Computed values

- Mn3Pd4Zn (I4/mmm), Ga substituting for Zn, 1 in 4: PBEsol energy of substitution -0.39 eV
- VSnS3Se (Ima2), Se-site Cl, 16.7% Cl substitution: r2SCAN electronic density of states near the Fermi level (within about 0.4 eV) 0.386 states/eV per atom, DOS spin polarization near EF 75.36 %, total magnetization of the cell 7.004 μB, largest on-site spin moment 1.434 μB